Computed values

compound & symmetry & case & functional & remark & result \\
\hline
inward O diffusion at Ru(0001) & - & the most weakly bound atom of an adsorbed layer of 5.2 O atoms/nm² (3 per cell), with the others left on the surface, from its most stable site up to 2.15 Å deep to that 2.15 to 4.3 Å deep & rev-vdW-DF2 + harmonic transition-state theory & not checked against measurements & base-10 logarithm of the rate constant in s⁻¹ at 200 °C -9.6; base-10 logarithm of the rate constant in s⁻¹ at 300 °C -5.7; base-10 logarithm of the rate constant in s⁻¹ at 400 °C -2.9 \\
reaction of adsorbed Al(CH₃)₂ with adsorbed MoO₂Cl₂ to form adsorbed Al(CH₃)₂Cl and MoO₂Cl on Mo(111) & - & - & harmonic transition-state theory on RPBE//rev-vdW-DF2 & a lower minimum lies just before the saddle & common logarithm of the rate constant of the forward reaction in s⁻¹ per site, at 200 °C and unit coverages 11.3; common logarithm of the rate constant of the forward reaction in s⁻¹ per site, at 300 °C and unit coverages 11.5; common logarithm of the rate constant of the forward reaction in s⁻¹ per site, at 400 °C and unit coverages 11.6 \\
δ-Ni₂Si(100) (axes b < a < c), Ni-terminated: cyclo[CH(SiI₃)CHCHCHCH]* → cyclo[CH(SiI₂)CHCHCHCH]* + I* & - & - & r²SCAN+rVV10//rev-vdW-DF2 & the same calculation in rev-vdW-DF2 missed its lab check & activation barrier relative to the adsorbed reactant 0.10 eV; TS energy vs. gas-phase reactant -2.87 eV \\
Si(100)-(2×1), with one Br on each dimer atom & - & etch step (*Si)2SiBr2 + Br(g) → (*Si)SiBr3 + *Si• (Br• breaking the Si-Si back bond; once the site has reacted with 1 Br2), 1.18 nm² cell & HSE06-D3(BJ)//r²SCAN+rVV10 & this method missed its lab check on barriers; a barrierless path may exist; a lower path may exist; includes the strain of a crowded layer; one ligand starts as a bridge to another atom; other bonds change too; semilocal DFT tends to lower or remove radicals' barriers; the saddle covers only part of the step & backward reaction barrier 0.92 eV \\
low-density a-InGaZnO₄ (ρ = 4.75 g/cm³) & - & O atom (bonded to 1 Ga and 2 Zn; 3.84 Å from the defect) at interstitial H (charge -1; as a hydroxyl; nearest metals Zn at 2.4 Å, Zn at 2.4 Å, Zn at 2.5 Å, Zn at 2.5 Å and Ga at 2.6 Å) & LAK on r²SCAN geometries & such values missed their lab check; a learned potential made the glass; it may ionize in a larger cell; metals trap two of the electrons, and in HSE06 such forms are almost never as stable as charge +1 & ¹⁷O quadrupolar coupling constant C_Q 4.81 MHz \\
Al-for-Hf substitution in the amorphous HfO₂ layer of an Ru(0001)-electrode stack & - & 2.6 Å from the electrode's outer plane at interface 1, at a site bonded to 5 O + 3 Ru, 10.5×10¹³ per cm² & DFT (PBEsol) & one site in one model; includes another atom's leaving its site & defect-induced gain in Bader electrons of the electrode -0.40; Bader effective charge of the Al atom (negative = electrons gained) 2.51 e \\
the transition state of the gas-phase reaction Ru(dmbd)(CO)2 + Si(NH2)4 → RuH(NHSi(NH2)3)(dmbd)(CO)2 & - & singlet path; second reactant: a molecular model of an amino group; surface modeled: silicon nitride; dmbd: 2,3-dimethylbutadiene & ωB97X-D3(BJ) & - & unsigned imaginary frequency νi 1022 cm^-1; Hirshfeld charge of the first reactant fragment 0.21 e \\
Nb₅N₆ & P6₃/mcm & r2SCAN structure & HSE06 hybrid DFT & - & ballistic conductance per unit area across the (0001) plane 0.459 ×10¹⁵ S/m²; ballistic conductance per unit area across the (101̄0) plane 0.355 ×10¹⁵ S/m²; ballistic conductance per unit area across the (112̄0) plane 0.355 ×10¹⁵ S/m²; ballistic conductance per unit area across the (101̄1) plane 0.392 ×10¹⁵ S/m² \\
Ir (iridium) & Fm3̄m & Ca substituting for Ir at an intrinsic stacking fault (ISF) on (111) & PBEsol on r²SCAN geometries & not checked against measurements & E_seg at the site nearest the fault plane, negative for binding -0.406 eV \\
gas-phase dissociative electron attachment e⁻ + Ta(NtBu)H3 → Ta(NtBu)H2⁻ + H & - & - & ωB97M-V//ωB97X-D3(BJ) & not checked against measurements; a ground state's spin is unsure & 0 K thermochemical threshold energy 2.53 eV \\
amorphous In-Ga-O with In:Ga = 3:1 & - & In atom (neighbours O at 2.10, 2.15, 2.15 and 2.21 Å; nearest metal In at 2.90 Å; 4.79 Å from the defect) with the most spin in its sphere at an O vacancy holding one H (charge 0; as H on metal; the missing O was bonded to 2 In and 2 Ga; nearest metals Ga at 2.0 Å, In at 2.3 Å, Ga at 2.4 Å, In at 2.4 Å and Ga at 3.4 Å) & r2SCAN meta-GGA & a learned potential made the glass; it may ionize in a larger cell; this form is never the stable one in HSE06 & s-orbital spin population in the atom's PAW sphere 0.122 electrons; p-orbital spin population in the atom's PAW sphere 0.093 electrons; nd↑ − nd↓ in the atom's PAW sphere 0.005 electrons \\
amorphous oxide with a metal composition of In:Ga:Zn = 1:3:2 & - & O atom (neighbours Ga at 1.82 Å (which has 4 O), Ga at 1.83 Å (4 O), Zn at 2.11 Å (4 O)), defect-free, quenched sample 2, 1 eV broadening, energy scale calibrated to ZnO's measured peak & LAK with a full core hole on r²SCAN geometries & not checked against measurements; a learned potential made the glass & O K-edge σ_abs at peak 1 of 4 1.04 Mb; O K-edge absorption cross section at the 2nd of 4 peaks 0.90 Mb; O K-edge absorption cross section at the 3rd of 4 peaks 0.54 Mb; cross section at the 4th of 4 maxima in the O K-edge XANES 0.37 Mb \\
aqueous cleavage of the Si-B bond of SiH2(OH)-BH3⁻ (a cluster model of boron-doped silicon) by OH⁻ & - & 3 further explicit waters, etchant at 1 mol/L, direct path with no adduct & DLPNO-CCSD(T)/CBS//B3LYP-D4 plus ωB97M-V/SMD solvation & this method missed its lab check; the change with temperature is unreliable; continuum solvation is poor at so high a charge & log₁₀(k_TST/s⁻¹) per bond (80 °C, [etchant] = 1 M) -12.4 \\
bixbyite indium oxide & Ia3̄ & C replacing O (CO), in its lowest form at each charge & r2SCAN meta-GGA & not checked against measurements & relaxation volume ΔV_rel of the +2 charge state, Fermi energy at the valence band edge 15.6 Å3; Ω_rel for q = +2 with EF at the conduction-band minimum 26.4 Å3; (dE_f/dε_∥)_min over orientations, (001) biaxial strain, tension positive, q = +2, EF = E_VBM -243 meV/%; largest (most positive) strain derivative of the formation energy among defect orientations, (001) biaxial tension, charge state +2, Fermi level at the valence band maximum -98 meV/%; rate of change of the formation energy with uniaxial-stress tensile strain along [110], q = +2, Fermi energy at the valence band edge, lowest value over orientations -100 meV/%; strain coefficient of the formation energy (tension positive) for uniaxial loading along [110] with free lateral relaxation, most positive over orientations, charge +2, Fermi level at EV 7 meV/% \\
gas-phase reaction MoO2(tBu-amd)2 → MoO2(tBu-amd) + tBu-amd & - & tBu-amd: N,N'-di-tert-butylacetamidinato & a collision-limit estimate on r²SCAN-D4//PBE0-D3(BJ) & not checked against measurements & upper bound on log10(k∞/s⁻¹) at 200 °C -3.8; upper bound on log10(k∞/s⁻¹) at 300 °C 0.8; upper bound on log10(k∞/s⁻¹) at 400 °C 4.1 \\
dissociative electron capture by SiF₃(NH₂) in the gas phase giving SiF₃ + NH₂⁻ & - & - & r²SCAN-D4//ωB97X-D3(BJ) & not checked against measurements & 0 K thermochemical threshold energy 4.26 eV \\
amorphous Al₂O₃ network & - & reaction Al-O + HF → Al-F + H-O of one molecule with one Al-O bond, at one 1.85 Å bond picked for a low transition state, with the attacked Al bonded to 5 O, and the leaving O to 3 Al at angles of 92° and 145° to the bond & PBE0-D3(BJ) on r²SCAN+rVV10 geometries & a learned potential made the glass; the attacked bond doesn't fully break & theoretical supercell bandgap at the Γ point in the transition state 6.44 eV; theoretical supercell band gap at Γ in the product state 6.39 eV \\
gas-phase reaction MoO₂I₂ + HCOOH → MoO₂(HCOO)I + HI & - & - & ωB97X-D3(BJ) & - & entropy change from separated reactants to the transition state on the singlet potential energy surface at 298 K and 1 bar -166.2 J/(mol K); ΔE_ZPE (singlet TS minus separated reactants) -10.9 kJ/mol \\
wurtzite AlN & P63mc & B on Al's site, charge +1, spin 1/2, about Cs symmetry, nucleus: Al with 4 N at 1.87 to 1.90 Å, 1.9 Å from the atom with the most spin & HSE06 hybrid DFT & the isotropic part lacks core polarization & isotropic ²⁷Al HFCC -24.8 MHz; ²⁷Al anisotropic hyperfine constant b (A∥ = a + 2b) 1.39 MHz \\
HfO₂ (hafnium oxide) & P2₁/c & baddeleyite structure, axes a < b < c, β = 100°, in compression along [010], other stresses relaxed & r2SCAN meta-GGA & past the first instability in r2SCAN & strain energy at 10% compressive strain 100.3 meV/atom \\
the aqueous cleavage of the Si-H bond of Si(GeH3)(SiH3)(OH)-H (a cluster model of SiGe) by F⁻ & - & 3 further explicit waters, etchant at 1 mol/L, associative path & ωB97M-V/SMD//B3LYP-D4 & this method missed its lab check & electronic energy of the pre-reaction complex with respect to the separated reactants -48.5 kJ/mol; Eel(TS1, Si-F formation) − Eel(separated reactants) -33.3 kJ/mol; electronic energy of formation of the first intermediate (adduct) from the isolated reactants -46.2 kJ/mol; electronic energy of the second intermediate (bond cleaved, new group on the central atom) relative to the separated reactants 24.9 kJ/mol; ΔE_elec of the third TS (2 H transfers) relative to the isolated reactants 36.5 kJ/mol; electronic energy of the post-reaction complex with respect to the separated reactants -83.8 kJ/mol \\
the transition state of the gas-phase silylation Ni(CH2CHCH2)Cp + SiH4 → Ni(CH2CHCH2)(SiH3) + CpH & - & singlet path & ωB97X-D3(BJ) & - & unsigned imaginary frequency νi 1102 cm^-1; d(Ni–H) of the additional bond between the reactants 1.62 Å; Mayer bond index of the additional Ni–H bond joining the two reactants 0.33; d(C–Si) of the additional bond between the reactants 2.66 Å; Mayer bond index of the additional C–Si bond joining the two reactants 0.23; Hirshfeld charge of the first reactant fragment 0.05 e \\
atomic Zn adsorbed on Cu(111) & - & - & detailed balance with unit sticking on r²SCAN+rVV10//rev-vdW-DF2 & the same calculation in rev-vdW-DF2 missed its lab check on binding energies & desorption rate constant at 200 °C, log10(k/s⁻¹) -2.2; desorption rate constant at 300 °C, log10(k/s⁻¹) 0.6; desorption rate constant at 400 °C, log10(k/s⁻¹) 2.5 \\
CH(SiH)CHCHCHCH ring adsorbed on the silicon-terminated (210) face of TiSi (axes ordered b < c < a) & - & - & rev-vdW-DF2 & this method missed its lab check & formation energy relative to SiH₄(g), CH₄(g) and H₂(g) 4.81 eV \\
gas-phase dissociative ionization e⁻ + InMe3(NCMe) → InMe2(NCMe)⁺ + CH3 + 2 e⁻ & - & NCMe: acetonitrile & r²SCAN-D4//ωB97X-D3(BJ) & not checked against measurements & 0 K thermochemical threshold energy 7.36 eV \\
alpha-arsenic telluride & C2/m & P replacing As (PAs), on the 4i site with 3 Te neighbours at a mean 2.67 Å & DD-RSH-CAM & - & nearest-neighbor P-Te distance (charge state 0) 2.49 Å; distance of the P atom from the lattice site, charge 0 0.12 Å \\
gas-phase reaction WO2I2 → WO2I + I & - & - & ωB97M-V//PBE0-D3(BJ) & not checked against measurements & heat of reaction, ΔH, at 298 K 289.0 kJ/mol \\
[WO₂(C₂H₄O₂)(OH)₂(H₂O)](aq) + C₂H₄O₂(aq) = [WO₂(C₂H₄O₂)₂(OH)₂](aq) + H₂O & - & ligand, in any protonation state: acetate & LC-ωPBE-D3(BJ)/SMD//B3LYP-D4 with no outer waters & not checked against measurements, and ωB97M-V/SMD's mean absolute error on binding constants is 8.1 log units & log K value for the reaction at 25 °C -1.8 \\
dissociative attachment of a free electron to CH₃CCl₃ (gas phase, products CH₃CCl₂⁻ and Cl) & - & parent molecule: 1,1,1-trichloroethane & PBE0-D3(BJ)//ωB97X-D3(BJ) & not checked against measurements & 0 K thermochemical threshold energy 1.96 eV \\
amorphous Ga-Zn-O with Ga:Zn = 2:1 & - & Ga atom (neighbours O at 1.83, 1.84, 1.84 and 1.90 Å; nearest metal Zn at 3.00 Å; 4.76 Å from the defect) at an O vacancy (charge +1; the missing O was bonded to 2 Ga and 1 Zn; nearest metals Ga at 1.8 Å, Zn at 2.4 Å, Ga at 3.0 Å, Ga at 3.1 Å and Ga at 3.2 Å) & LAK on r²SCAN geometries & not checked against measurements; a learned potential made the glass; the isotropic part lacks core polarization; this form is never the stable one in HSE06 & a_iso for ⁶⁹Ga 65.5 MHz; smallest-magnitude principal component of the ⁶⁹Ga HFC tensor 62.4 MHz; intermediate-magnitude principal component of the gallium-69 hyperfine interaction 62.8 MHz; ⁶⁹Ga HFC tensor principal value of greatest magnitude 71.3 MHz \\
gaseous AsHBr2⁻ & - & doublet, anion of: dibromoarsine & ωB97X-D3(BJ) & - & Hirshfeld partial charge on arsenic 0.01 e; Hirshfeld partial charge on hydrogen -0.04 e; Hirshfeld (stockholder) charge of each Br atom -0.49 e; As Hirshfeld spin population 0.84; H Hirshfeld spin population 0.02; Hirshfeld spin population on each Br atom 0.07 \\
(0001) surface of β-Si₃N₄ covered by 6.0 NH₂ and 6.0 NH per nm² & - & reaction N-H* + Zr(NMe2)4 → N-Zr(NMe2)3* + HNMe2 (first ligand exchange), 1.50 nm² cell & RPBE//r²SCAN+rVV10 & not checked against measurements & adsorption energy before reaction, E(adsorbed) − E(separated) 0.56 eV; reaction energy with both reactants and products at infinite separation 0.69 eV; reaction energy ΔE, separated reactants → adsorbed products (before desorption) 1.50 eV; desorption energy of the gaseous product -0.81 eV \\